Computed values

Task: estimate the DFT (r2SCAN) result for O vacancy with 2 added H atoms near the monoclinic HfO2(001)/amorphous SiO2 interface (0.7 Å from interface 1 in m-HfO2) (remark: one site in one model; a metastable level in HSE06; the passivant doesn't stay bonded at the defect; a nearby site is lower; a lower state of another sort isn't counted; its depth differs with its charge; the same calculation in HSE06 missed its lab check).
Answer: trap level Et(+4/+3) above EV of monoclinic HfO2 2.55 eV